Calculated properties

the gas-phase ion-pair formation e⁻ + LaCl2(NHMe) → LaCl(NHMe)⁺ + Cl⁻ + e⁻ was studied in r2SCAN-D4//ωB97X-D3(BJ) (remark: not checked against measurements), where its thermochemical threshold E$_{th}$(0 K) equals 7.04 eV.